diamond-cubic Ge (space group Fd3̄m), vacancy-As pair (V_Ge–As_Ge), at the experimental lattice constants, -2 charge state, spin-1/2, near-Cs symmetry
functional: PBEsol on HSE06 geometries
remark: probably depends on the cell's size; sensitive to the k-mesh
total spin population on the As atoms: 0.01 electrons
total spin population on the Ge atoms: 0.99 electrons